{"compound": "MgZn₃W₄O₁₆", "space_group": "#3", "method": "r²SCAN", "lowest optical phonon at the zone centre (negative if imaginary) [cm⁻¹]": 88.85, "mean electronic relative permittivity": 4.697, "long-wavelength refractive index (mean over directions)": 2.167}
{"compound": "TaPt₅", "space_group": "#12", "system": "+3% (001) biaxial strain, out-of-plane dimension fixed", "method": "PBEsol", "lowest optical phonon at the zone centre (negative if imaginary) [cm⁻¹]": 85.14}
{"compound": "LaCu₂SiAs", "space_group": "#107", "method": "PBEsol", "lowest optical phonon at the zone centre (negative if imaginary) [cm⁻¹]": -43.46}
{"compound": "BaSr2Ga4O9", "space_group": "R32", "method": "MACE-MPA-0+D3(BJ) (machine-learned potential)", "lowest optical phonon at the zone centre (negative if imaginary) [cm⁻¹]": -139.0}